Task: estimate the r2SCAN result for the Mn_Ir-N_i pair in Ir (space group #225) (3.22 Å pair in a 108-site cell, 2 host atoms common to both first shells, N–Ir coordination number 4).
Answer: shortest N-Ir distance 1.91 Å